First-principles data

According to r2SCAN+rVV10, polar orthorhombic (Pca21) HfO2 with uncompensated vacancies on 1.56% of the O sites ((111) film at +2% biaxial strain, Hf32O63 cell, uniform polarization reversal with oxygen crossing the cation planes, through Pbcm) (remark: not checked against measurements) has a polarization reversal barrier of 179.0 meV per formula unit, an energy of the switched state relative to the initial state, with the dopant sites unchanged of 0.1 meV per formula unit, a spontaneous polarisation along c, taken as half the switched charge of 70.9 μC/cm² and an out-of-plane spontaneous polarization of 40.4 μC/cm².

At the r2SCAN+rVV10 level, wurtzite GaN with Y on 50% of the cation sites (stress-free, one quasi-random Ga24Y24N48 cell, lowest unconstrained path found for polarization reversal in 48 formula units) (remark: not checked against measurements) shows a polarization reversal barrier of 38.8 meV per formula unit.

At the HSE06 on r2SCAN+rVV10 geometries level, wurtzite AlN with Y on 16.7% of the cation sites ((0001) film at +1% biaxial strain, one quasi-random Al40Y8N48 cell, lowest unconstrained path found for polarization reversal in 48 formula units) (remark: not checked against measurements) shows a polarization reversal barrier of 58.5 meV per formula unit.

According to r2SCAN+rVV10, wurtzite AlN with 25% Mg and 25% Ti on the cation sublattice (zero external stress, single Al24Mg12Ti12N48 SQS cell, lowest-lying free (unconstrained) switching path found, 48-f.u. cell) (remark: not checked against measurements; its saddle is one of uniform reversal) has a polarization reversal barrier of 37.2 meV per formula unit.